Computed values

At the HSE06 level, TiNbCoSi2 (C2/m) shows a density of states within about 0.4 eV of the Fermi level of 0.393 states/eV per atom. At the r²SCAN+SOC level, ordered Ta0.25Nb0.75As0.5P0.5 (C2) shows a density of states within about 0.4 eV of the Fermi level of 0.224 states/eV per atom. According to r2SCAN, P substituting for Bi in Pd5ZnBi (P4/mmm) (1 in 4) has a density of states within about 0.4 eV of the Fermi level of 0.475 states/eV per atom. At the r2SCAN level, Ca3Cu4 (R-3) shows a density of states within about 0.4 eV of the Fermi level of 0.444 states/eV per atom. According to r2SCAN, Au_Cu in L12 PdCu3 (16.7% Au) has a density of states within about 0.4 eV of the Fermi level of 0.301 states/eV per atom. According to SG4, Ba2CaAu3Sn4 (P-4m2) has a density of states within about 0.4 eV of the Fermi level of 0.514 states/eV per atom. According to HSE06, a neutral Rh vacancy in RhCu5 (Cmmm) (36-atom cell) has a density of states within about 0.4 eV of the Fermi level of 0.281 states/eV per atom. According to HISS, Zr2Rh25 (Immm) (close pair) has a density of states within about 0.4 eV of the Fermi level of 0.761 states/eV per atom. According to SOGGA, Ti_V in TaVPd6 (P4/mmm) (1 in 4) has a density of states within about 0.4 eV of the Fermi level of 0.753 states/eV per atom, a net spin moment of the cell of 7.774 μB and a largest spin moment on one atom of 2.057 μB. At the HISS level, Zr3Pd4P4 (Immm) shows a density of states within about 0.4 eV of the Fermi level of 0.249 states/eV per atom. According to HSE06, a neutral Mo-on-Mg antisite in MgZr2Mo (P4/mmm) (32-atom cell) has a density of states within about 0.4 eV of the Fermi level of 0.778 states/eV per atom. At the WC level, V_Ga[0] (site 3 of 3) in Y2Ir3CoGa4 (P-4m2) (30-atom cell) shows a density of states within about 0.4 eV of the Fermi level of 0.604 states/eV per atom. According to r2SCAN, Fe_Cr in CrRhNi2 (P4/mmm) (1 in 8) (remark: doubtful: the cells may be in different spin or electronic states, so their differences needn't come from the stated change) has a density of states within about 0.4 eV of the Fermi level of 1.119 states/eV per atom, a spin polarisation near the Fermi level of 27.64 %, a net spin moment of the cell of 23.91 μB and a largest spin moment on one atom of 3.304 μB. According to HISS, Ge_Si[0] (site 3 of 5) in ordered SnSi2.5Ge2.5C (P1) (28-atom cell) has a density of states within about 0.4 eV of the Fermi level of 0.073 states/eV per atom. According to LDA, a neutral Se vacancy (site 1 of 2) in NbW3S4Se4 (P-6m2) (36-atom cell) has a density of states within about 0.4 eV of the Fermi level of 0.249 states/eV per atom. At the r²SCAN+rVV10 level, V_Zr[0] in ZrMnRh2 (Fm-3m) (32-atom cell) shows a density of states within about 0.4 eV of the Fermi level of 0.326 states/eV per atom, a spin polarisation near the Fermi level of 19.21 %, a net spin moment of the cell of 38.58 μB and a largest spin moment on one atom of 4.164 μB. At the LDA level, W_Zr in Zr2Si (I4/mcm) (1 in 16) shows a density of states within about 0.4 eV of the Fermi level of 0.554 states/eV per atom. At the HISS level, Ge_Si[0] (site 1 of 5) in ordered RuGe0.125Si0.875 (P4/mmm) (32-atom cell) shows a density of states within about 0.4 eV of the Fermi level of 0.117 states/eV per atom. At the HSE06 level, Cl_N (site 2 of 2) in Al8C3N4 (R-3m) (1 in 12) shows a density of states within about 0.4 eV of the Fermi level of 0.077 states/eV per atom. At the r2SCAN level, Ca2Cu4GeAs3 (C222) shows a density of states within about 0.4 eV of the Fermi level of 0.273 states/eV per atom. At the r2SCAN level, Rh3Al (P4/mbm) shows a density of states within about 0.4 eV of the Fermi level of 0.800 states/eV per atom. At the optPBE-vdW level, V_Sr[0] in SrAgGe3 (I4mm) (25-atom cell) shows a density of states within about 0.4 eV of the Fermi level of 0.339 states/eV per atom. According to r2SCAN, LaYC4 (P4/nmm) has a density of states within about 0.4 eV of the Fermi level of 0.274 states/eV per atom. At the PBEsol level, Fe_Ru in WMoRuIr (Pmmm) (1 in 8) shows a density of states within about 0.4 eV of the Fermi level of 0.780 states/eV per atom, a spin polarisation near the Fermi level of -4.46 %, a net spin moment of the cell of 1.236 μB and a largest spin moment on one atom of 1.345 μB.